## Nb2RuPd in P4/mmm
r²SCAN results
plasma energy ħω_p: 5.47 eV
rms electron group velocity at EF: 5.36 ×10⁵ m/s
interconnect figure of merit ρλ: 9.44 ×10⁻¹⁶ Ω m²
lowest plasma frequency ωp: 3.88 eV
largest principal value of ωp: 6.11 eV
resistivity × MFP along the best axis: 7.48 ×10⁻¹⁶ Ω m²